A Ga atom (bonded to 4 O at 1.86 to 1.94 Å) in amorphous InGaZnO4 of low density (5.24 g/cm³) (defect-free, quenched sample 2) was studied in r2SCAN (remark: such values missed their lab check; a learned potential made the glass), where its ⁷¹Ga QCC (C_Q) equals 19.9 MHz and its electric field gradient asymmetry parameter equals 0.33.